{"compound": "amorphous InGaZnO_x (In/Ga/Zn molar ratio 10/1/1)", "system": "O atom (bonded to 3 In and 1 Ga; to 2 In and 1 Ga without the defect; 2.65 Å from the defect) at two interstitial H from a split H2 (charge 0; as one H on metal and a hydroxyl; the metals nearest to either H are In at 1.9 Å, In at 2.0 Å, In at 2.5 Å, In at 2.6 Å and In at 2.7 Å)", "method": "HSE06 on r2SCAN geometries", "remark": "such values missed their lab check; a learned potential made the glass", "C_Q(¹⁷O) [MHz]": 3.12}
{"compound": "rutile TiO₂", "system": "Pt substituting for Ti, μ_tot(q = +2) = 2 μB, μ_tot(q = +1) = 1 μB", "method": "r2SCAN", "remark": "the spin is unsure; depends on the cell's size; from an extrapolated curve; such values missed their lab check", "reorganization energy in charge state +2, from the optimized geometry of charge state +1 [eV]": 0.47, "HR factor, q = +2, starting at the q = +1 geometry": 9.1}
{"compound": "A-La₂O₃", "system": "Ge substituting for La adjacent to F substituting for O, charge +1, spin 1/2, on the O site with 6 La at a mean 2.73 Å, about Cs symmetry, nucleus: La with 7 O at 2.34 to 2.70 Å, 3.48 Å from the atom with the most spin", "method": "r2SCAN on HSE06 geometries", "remark": "this charge is never the stable one; the isotropic part lacks core polarization", "¹³⁹La Fermi contact hyperfine coupling [MHz]": 16.0, "anisotropic ¹³⁹La hyperfine coupling constant b (A∥ = a + 2b) [MHz]": 0.62}
{"compound": "interstitial hydrogen near the interface between Al₂O₃ and Si(001)", "system": "0.8 Å into the Si from interface 1, the upper (001) face of Si against Al2O3, bonded to 1 O at charge +1, bonded to 1 Si at charge -1", "method": "HISS", "remark": "one site in one model; one charge is only metastable; its depth differs with its charge; the same calculation in HSE06 missed its lab check", "Fermi energy relative to the Si VBM at which charge states +1 and 0 are equally stable [eV]": 1.96}
{"compound": "amorphous InGaZnO_x (In/Ga/Zn molar ratio 1/3/2)", "system": "In atom (neighbours O at 2.12, 2.13, 2.14, 2.22, 2.26 and 2.27 Å; nearest metal Zn at 2.98 Å; 3.53 Å from the defect) at an O vacancy (charge +2; the missing O was bonded to 2 Ga; nearest metals Ga at 1.6 Å, Ga at 2.7 Å, Zn at 2.8 Å, Ga at 3.1 Å and In at 3.5 Å)", "method": "HSE06 ΔSCF on r2SCAN geometries", "remark": "not checked against measurements; a learned potential made the glass; includes a lasting rearrangement of the glass; without the cell's charged background, about 0.2 eV higher per unit of positive charge", "core-electron binding energy shift ΔCEBE of In 3d from the In mean in the defect-free film [eV]": -0.50}
{"compound": "Y on Hf's site near the interface of amorphous HfO2 on amorphous InGaZn4O7", "system": "0.7 Å into the amorphous HfO2 from interface 1, at a site bonded to 5 O", "method": "HSE06", "remark": "one site in one model; this method missed its lab check", "17O isotropic hyperfine interaction at the main spin-bearing atom, charge state 0 [MHz]": -45.0}
{"compound": "Al(CH₃)₃(ads) → Al(CH₃)₂(ads) + CH₃(ads) on Al₃Ti(110) (Al termination, I precoverage 6.4 nm⁻²)", "system": "surface cell area 1.4 nm²", "method": "harmonic transition-state theory on RPBE//rev-vdW-DF2", "remark": "the layer has a lower arrangement that the search missed; the layer rearranges into a higher form than its reference, and a lower one may exist", "log10 of the unblocked reaction probability per gas-surface encounter at 300 °C (no blocking by the layer)": -19.8}
{"compound": "RhAl", "space_group": "Pm-3m", "system": "shear plane (110), shear direction [1-11], remaining stresses zero", "method": "PBEsol", "Cauchy shear stress at 1.4% shear strain [GPa]": 1.48, "Cauchy shear stress at 3.5% shear strain [GPa]": 3.20, "Cauchy shear stress at 7% shear strain [GPa]": 4.95, "Cauchy shear stress at 10.5% shear strain [GPa]": 7.03, "Cauchy shear stress at 14% shear strain [GPa]": 8.94, "Cauchy shear stress at 17.5% shear strain [GPa]": 10.7}
{"compound": "4H-SiC", "space_group": "P6₃mc", "system": "Mg substituting for Si adjacent to Ge substituting for Si, hk configuration on Si sites, total magnetic moment 3 μ_B for q = +1 and 2 μ_B for q = 0", "method": "r2SCAN + one-dimensional multiphonon theory with HSE06 coupling", "remark": "the pair isn't bound at some charges; such values missed their lab check badly, and real capture can be far faster", "hole capture cross section by direct multiphonon emission at room temperature for the defect in charge state 0 [cm²]": 8.8e-16}
{"compound": "dissociation of adsorbed SiH₄ into SiH₃* and H* on Si-terminated MoSi₂(112) (tetragonal phase) bearing 9.7 CO per nm²", "system": "surface cell area 1.24 nm²", "method": "harmonic transition-state theory on RPBE//rev-vdW-DF2", "remark": "the surface itself rearranges; an adsorbed state may be short-lived; the layer has a lower arrangement that the search missed; may include a further rebuilding of the surface; the reactant is unbound in this method, so this means little", "log10(k_f/s⁻¹) at 200 °C": -18.1, "log10(k_f/s⁻¹) at 300 °C": -12.9, "log10(k_f/s⁻¹) at 400 °C": -9.2}
{"compound": "alpha-quartz SiO₂", "space_group": "P3₂21", "system": "P substituting for Si adjacent to Ga substituting for Si, charge +1, spin 1/2, about C1 symmetry, nucleus: Si with 4 O at 1.60 to 1.64 Å, 3.87 Å from the atom with the most spin", "method": "DD-PBE0 on HSE06 geometries", "remark": "HSE06, which gave the structure, may spread the hole too far; the isotropic part lacks core polarization", "A_iso(²⁹Si) [MHz]": 1.56, "²⁹Si anisotropic hyperfine parameter b (with A∥ = a + 2b) [MHz]": -0.45}
{"compound": "thermal atomic layer deposition of platinum on Pt(111) from platinum acetylacetonate (Pt(acac)2) and HCHO", "system": "doses: 10 Pa for 2 s then 100 Pa for 10 s, with 5 s purges, acac: acetylacetonate", "method": "a mean-field microkinetic model on r2SCAN+rVV10//rev-vdW-DF2 (worse than guessing on published processes)", "remark": "this model missed its lab check; the model has no sink for the precursor's carbon, so any that stays limits growth; no growth of Pt, with solid C favoured; that may be false, as this functional puts deposition too far uphill", "net Pt gain per ALD cycle at a substrate temperature of 100 °C [atoms/nm²]": 0.00, "net Pt gain per ALD cycle at a substrate temperature of 200 °C [atoms/nm²]": 0.15}
{"compound": "Ru(0001) with 1 ML of H in fcc sites", "system": "surface Ru atom (bonded to 2 H and 9 Ru, and to Si of the adsorbate; 0.1 Å above the adsorbate-free surface's top heavy atom; one of 2 alike) beside intact adsorbed SiF2, coverage 0.99 × 10¹⁴ cm⁻²", "method": "PBEsol ΔSCF on r2SCAN+rVV10 geometries", "remark": "its lab check passed, but had no case like this; a bond of the surface opens", "Ru 3d5/2 core-level binding energy relative to E_F (calibrated against one experimental peak) [eV]": 279.73, "Ru 3d5/2 relative binding energy (substrate line set to zero) [eV]": -0.26}
{"compound": "gas-phase formation of SiH(NH₂)₃ and HCl from SiHCl(NH₂)₂ and NH₃ by protonolysis", "method": "CCSD(T)//ωB97X-D3(BJ)", "remark": "the same calculation in ωB97M-V missed its lab check on activation energies", "H(TS) − ΣH(isolated starting reactants) at 298 K for step 1 of 2 on the singlet path [kJ/mol]": 24.6}
{"compound": "pristine AlN(10-10)", "system": "ordered monolayer of the phosphonic acid C6H6F9O3P (R-PO(OH)2 → RPO3H* + H*, R = 1H,1H,2H,2H-perfluorohexyl, H* on a surface anion), surface density 2.59 molecules per nm², 2 in each cell", "method": "BEEF-vdW on rev-vdW-DF2 geometries", "remark": "this kind of calculation missed its lab check; such changes were mostly too negative; protons moved, so the layer isn't quite the equation's product", "work function shift ΔΦ on coating (vacuum-level step, excluding band bending) [eV]": 2.34}
{"compound": "the reaction cyclo[C(CHCH3)CHCHCHCH]* + O* → cyclo[C(CHCH2)CHCHCHCH]* + OH* on Rh(100)", "method": "rev-vdW-DF2", "remark": "a lower path, on which other bonds change too, may exist", "d_TS(C-H), breaking bond [Å]": 1.34, "H–O distance in the transition state, forming bond [Å]": 1.23, "abs(ν_imag) at the TS, rigid slab [cm^-1]": 1250, "Bader charge on the adsorbate in the transition state (net) [e]": -0.73, "ZPVE correction to the forward barrier height [eV]": -0.12}
{"compound": "HfO₂/SiO₂/(001) Si heterostructure", "system": "Si atom (bonded to 1 O at 1.68 Å and 3 Si at 2.39 to 2.54 Å; 1.3 Å from the defect's centre; 0.4 Å into the Si from the Si/SiO2 interface at the channel's lower face) at an O vacancy (charge 0; 0.2 Å into the Si from the Si/SiO2 interface at the channel's lower face) in a stack", "method": "HSE06 ΔSCF", "remark": "atoms' shifts narrowly missed their lab check; one small model of the interface; the frozen core made Si's shifts 12% too large in test molecules", "Si 2p binding energy shift with respect to the average in the interior of defect-free silicon [eV]": 1.31}
{"compound": "OH-terminated α-Al₂O₃(0001) with terminal and bridging OH densities of 5.1 and 5.1 nm⁻², respectively", "system": "C atom (bonded to O and 2 C; one of 2 alike) of intact adsorbed acetylacetone (enol), coverage 0.73 × 10¹⁴ cm⁻²", "method": "r2SCAN ΔSCF on r2SCAN+rVV10 geometries", "remark": "a bond of the surface opens; less sure, as electrons probably drifted into a level that the hole pulls down", "C 1s binding energy (referenced to the vacuum level of the adsorbate-free surface, calibrated to one measured line) [eV]": 293.72}
{"compound": "gaseous Ru(iPrCp)2", "system": "name: bis(isopropylcyclopentadienyl)ruthenium", "method": "G0W0@ωB97X-D3(BJ)//ωB97X-D3(BJ)", "remark": "not checked against measurements", "electron binding energy of occupied level 7, numbered downward from the highest with degenerate levels taken together [eV]": 12.9, "electron binding energy of occupied level 8, numbered downward from the highest with degenerate levels taken together [eV]": 13.2, "electron binding energy of occupied level 9, numbered downward from the highest with degenerate levels taken together [eV]": 13.5, "electron binding energy of occupied level 10, numbered downward from the highest with degenerate levels taken together [eV]": 13.7, "electron binding energy of occupied level 11, numbered downward from the highest with degenerate levels taken together [eV]": 14.1, "electron binding energy of occupied level 12, numbered downward from the highest with degenerate levels taken together [eV]": 14.6}
{"compound": "α-AlF3(01-12) with one added AlF3 unit", "system": "ligand transfer F* + AlCl(CH3)2 → Cl* + AlF(CH3)2, which hands Cl to the added Al atom (originally bonded to 5 F; already with 1 Cl in place of as many F), 1.92 nm² cell", "method": "HSE06-D3(BJ)//r2SCAN+rVV10", "remark": "r2SCAN+rVV10 missed its lab check on barriers; a higher saddle may lie on the way; a lower path may exist; the saddle covers only part of the step", "ΔE‡ relative to the adsorbed state [eV]": 2.68, "transition-state energy vs. reactants at infinite separation [eV]": 0.53, "E_TS − E_products(ads) [eV]": 2.95, "effective barrier including desorption, defined as the largest rise from any state to a later state [eV]": 2.68}
{"compound": "uncovered (111) face of aluminum", "system": "surface Al atom (bonded to 9 Al, and to C of the adsorbate; 0.2 Å above the adsorbate-free surface's top heavy atom; one of 2 alike) beside intact adsorbed CF2, coverage 0.91 × 10¹⁴ cm⁻²", "method": "r2SCAN+rVV10", "remark": "at best metastable, as a reacted form is lower", "d_min(Al–Al) [Å]": 2.79, "largest bond length d(Al–Al) [Å]": 2.98, "aluminum–carbon bond distance to the adsorbate [Å]": 2.10}
{"compound": "amorphous Ga-Zn oxide (Ga:Zn = 5:1)", "system": "Zn atom (bonded to 4 O at 1.95 to 2.00 Å), defect-free, quenched sample 8", "method": "r2SCAN with semicore states", "remark": "such values missed their lab check; a learned potential made the glass", "⁶⁷Zn quadrupole coupling C_Q (eQV_zz/h) [MHz]": 13.6}
{"compound": "amorphous GaZnO_x (Ga/Zn = 1/1)", "system": "O atom (of a hydroxyl; neighbours Ga at 1.87 Å (which has 4 O), Zn at 2.04 Å (4 O); H at 0.967 Å; 0.97 Å from the defect) at an O vacancy holding two H (charge +2; as one H on metal and a hydroxyl; the missing O was bonded to 2 Ga and 1 Zn; nearest metals Zn at 1.7 Å, Ga at 1.8 Å, Ga at 3.0 Å, Ga at 3.1 Å and Ga at 3.6 Å)", "method": "r2SCAN ΔSCF", "remark": "a learned potential made the glass; includes a lasting rearrangement of the glass; without the cell's charged background, about 0.2 eV higher per unit of positive charge", "core-electron binding energy shift ΔCEBE of O 1s from the O mean in the defect-free film [eV]": 1.57}
{"compound": "gaseous GaMe(OH2)", "system": "name: aqua(methyl)gallium", "method": "binary-encounter-Bethe (BEB) theory on G0W0 levels//ωB97X-D3(BJ)", "remark": "not checked against measurements", "total EI cross section (50 eV) [Å²]": 9.55, "total EI cross section (70 eV) [Å²]": 9.96, "total EI cross section (100 eV) [Å²]": 9.65, "total EI cross section (200 eV) [Å²]": 7.81, "total EI cross section (500 eV) [Å²]": 4.82, "total EI cross section (1000 eV) [Å²]": 3.03}